Task: estimate the HSE06 on r2SCAN geometries result for an O atom (bonded to 1 In, 1 Ga and 1 Zn at 1.84 to 2.05 Å) in amorphous InGaZnO4 cooled from the melt at 270 K/ps (defect-free, quenched sample 8) (remark: such values missed their lab check; a learned potential made the glass).
Answer: ¹⁷O quadrupole coupling constant (C_Q) 3.44 MHz